compound  space group  functional  saturation magnetisation μ_0M_s [T]  spin polarisation P(EF) [%]
Th2Se3  Pnma, no. 62  r2SCAN+rVV10  0.025  -28
NbVNi  Imma, no. 74  DFT-r2SCAN  0.22  -1